Calculated properties

Calculations on Pt incorporated on the Al sublattice in wurtzite AlN in P6_3mc (charge -2, spin 1/2, about C1 symmetry, nucleus: Al with 4 N at 1.88 to 1.89 Å, 5.08 Å from the atom with the most spin) with DD-PBE0 on HSE06 geometries (remark: the isotropic part lacks core polarization) yield an isotropic ²⁷Al hyperfine coupling a of 8.27 MHz and an axial ²⁷Al hyperfine coupling b (A∥ = a + 2b) of 0.84 MHz.